compound & symmetry & case & method & remark & result \\
\hline
Co-Pt-Cu compound CoPtCu5 & R3m, no. 160 & - & r2SCAN & - & lattice parameter a 2.591 Å; cell length c 44.01 Å; density 11.13 g/cm^3; nearest-neighbor distance averaged over all atoms 2.532 Å; minimum distance from Co to its nearest neighbors 2.541 Å; largest Co–ligand distance in the first coordination shell 2.591 Å \\
strontium molybdenum oxide (Sr2MoO5) & C2, no. 5 & - & CHGNet 0.3.0 (machine-learned potential) & - & wavenumber of the lowest-lying optical phonon at the Brillouin zone centre (negative if imaginary) 106.9 cm⁻¹ \\
Cd2InSbO6 & R3, no. 146 & - & PBEsol+D3(BJ) & - & theoretical direct band gap 0.534 eV \\
titanium cobalt nickel silicide (Ti3Co2NiSi3) & P3m1, no. 156 & on the lattice of Hf3Co2NiSi3 & r2SCAN & - & nearest-neighbor distance averaged over all atoms 2.435 Å; average first-shell bond length around the Ti site 2.723 Å \\
V-Cu-Ni compound V4CuNi3 & Fmm2, no. 42 & +1.5% biaxial strain in the (001) plane & PET-OMAD-S (machine-learned potential) & - & atomic volume 11.8 Å^3/atom \\
C8H9NSe & P-1, no. 2 & at 1.5 GPa & HSE06+D3(BJ) & - & wavenumber of the lowest-lying optical phonon at the Brillouin zone centre (negative if imaginary) 56.37 cm⁻¹ \\
palladium nickel boride (PdNi2B) & Cmcm, no. 63 & - & SCAN & - & density of states within about 0.2 eV of the Fermi energy 0.602 states/eV per atom \\
La-Pd-Bi compound LaPd6Bi & P4/mmm, no. 123 & - & MACE-MPA-0 (machine-learned potential) & - & E_form -0.52 eV per atom \\
magnesium zirconium sulfide (MgZrS2) & P6_3/mmc, no. 194 & - & r2SCAN & - & elastic stiffness c13 68.13 GPa; elastic stiffness c33 216.3 GPa; elastic stiffness c44 75.70 GPa; Poisson's ratio (Voigt–Reuss–Hill average) 0.233; polycrystalline longitudinal elastic wave velocity vl 6.936 km s⁻¹; transverse wave speed cT in a polycrystalline solid 4.090 km s⁻¹ \\
Si3Se4 & C2/m, no. 12 & - & HSE06 & doubtful: it includes the strain energy of another functional's geometry & E_form -0.03 eV per atom \\
NaCdF3 & R3c & - & PBEsol & - & lowest photon energy hν with α ≥ 10 μm⁻¹ 4.829 eV; reflectance at 589 nm 4.414 %; refractive index at 589 nm 1.532; extinction coefficient κ (λ = 589 nm) 0.000; refractive index at 193 nm 1.617; extinction coefficient κ (λ = 193 nm) 0.486 \\
Ga8P4As3Sb & P3m1 & - & r2SCANh & - & theoretical band-gap energy 0.58 eV \\